HSE06 gives Na$_{2}$LiTlI$_{4}$ [Cmmm] (remark: doubtful: it includes the strain energy of another functional's geometry) an energy of mixing from Na3TlI4 and Li3TlI4 in the Cmmm structure of -9.637 meV/atom.